Calculated properties

formula  case  method  remark  O K-edge XANES peak height (absolute cross section, peak 1 of 2) [Mb]  O K-edge absorption cross section at the 2nd of 2 peaks [Mb]
amorphous InGaZnO$_{4}$  O atom (neighbours Zn at 2.10 Å (which has 4 O), In at 2.11 Å (4 O), In at 2.28 Å (5 O), In at 2.42 Å (5 O); 2.45 Å from the defect) at an O vacancy (charge 0; the missing O was bonded to 3 In; nearest metals In at 1.7 Å, In at 1.8 Å, In at 2.1 Å, Zn at 3.1 Å and In at 3.2 Å), 1 eV broadening, energies calibrated against the measured ZnO peak  r2SCAN with half a core hole  not checked against measurements; a learned potential made the glass  0.78  1.21